DFT results

According to DFT (r2SCAN), an O atom (bonded to 1 In, 1 Ga and 2 Zn; 3.23 Å from the defect) at interstitial H (charge -1; as a hydroxyl; nearest metals Ga at 2.4 Å, Ga at 2.5 Å, Zn at 2.8 Å, Ga at 2.9 Å and Ga at 3.1 Å) in amorphous InGaZnO4 (a-InGaZnO4) (remark: such values missed their lab check; a learned potential made the glass; metals trap two of the electrons, and in HSE06 such forms are almost never as stable as charge +1) has a NQCC C_Q for ¹⁷O of 2.05 MHz and an asymmetry ηQ of the quadrupole coupling tensor of 0.79. According to PBE0-D3(BJ) on r²SCAN+rVV10 geometries, the reaction Si-O + H2 → Si-H + H-O of one molecule with one Si-O bond in non-crystalline SiO2 (site selected as typical, Si–O distance 1.62 Å, first shell of 4 O for the attacked Si and 2 Si for the leaving O, Si–O–Si = 139°) (remark: the same calculation in r2SCAN+rVV10 missed its lab check on reaction energies; a learned potential made the glass) has a reaction energy relative to the gas-phase molecule and the pristine glass (negative = exothermic) of 1.40 eV. According to transition-state theory on optB88-vdW//r²SCAN+rVV10, RuO4 adsorbed on a-HfO2 (F coverage: 6.7 nm⁻²) (surface cell area 1.19 nm²) (remark: not checked against measurements; one patch of a glass that a learned potential made; the slab has a lower form) has an Arrhenius desorption activation energy of the intact molecule at 250 °C of 0.86 eV, a base-10 logarithm of the rate constant for desorption of the intact molecule in s⁻¹ at 150 °C of 5.6, a base-10 logarithm of the rate constant for desorption of the intact molecule in s⁻¹ at 250 °C of 7.6, a base-10 logarithm of the rate constant for desorption of the intact molecule in s⁻¹ at 350 °C of 8.9 and a base-10 logarithm of the rate constant for desorption of the intact molecule in s⁻¹ at 450 °C of 9.8. According to rev-vdW-DF2, the reaction Al(acac)(CH3)* → Al(CH3)* + acac* on Ru(0001) (acac: acetylacetonate) has a transition-state Al–O bond length for the bond being broken of 2.87 Å, an absolute value of the transition-state imaginary frequency, frozen slab of 54 cm-1, a net charge on the adsorbate at the saddle point (Bader partitioning) of 0.25 e and an E_ZPE(TS) − E_ZPE(IS) of -0.09 eV.